crystal & system & method & energy of the slab's highest occupied state with respect to vacuum after reaction and desorption of any gaseous byproduct [eV] & energy of the slab's lowest unoccupied state relative to the vacuum level after reaction and removal of any gas-phase product [eV] & Δμ_z per cell (z outward, surface after the step minus surface before, any gaseous product removed) [e Å] \\
\hline
α-cristobalite SiO2(101) with 4.9 single silanols per nm² & reaction O-AlMe2* + H2 → O-AlHMe* + CH4 (co-reactant's ligand exchange; following O-H* + AlMe3 → O-AlMe2* + CH4; the grafted Al is bonded to one O and one OH of the surface), 1.63 nm² cell & r2SCAN+rVV10 & -6.91 & -1.56 & 0.02 \\